First-principles data

At the vdW-DF-cx level, Ti6TlSnC2 [Fm-3m, cubic] shows a transverse acoustic velocity vT in polycrystalline form of 3.342 km/s and a Debye temperature ΘD from the average sound velocity of 449.3 K.

At the SOGGA level, VW8(100) surface [I4/mmm, tetragonal] (18.8 Å thick) shows a density of states N(E) averaged over approximately EF ± 0.2 eV of 0.637 states/eV per atom.

At the DFT (PBEsol) level, a Co substitutional on Ir (Co_Ir) in MoCr4Ir [F-43m, cubic] (1 out of 4) (remark: doubtful) shows a net magnetic moment of the simulation cell (spin only) of 0.159 μ_B and a maximum atom-resolved spin moment of 0.187 μ_B.

According to r2SCAN meta-GGA, NbW2(100) surface [Cmmm, orthorhombic] (9.6 Å thick) has a mean nearest-neighbour distance of 2.632 Å, a film thickness (nucleus to nucleus) of 8.025 Å and a shortest interatomic distance of 2.445 Å.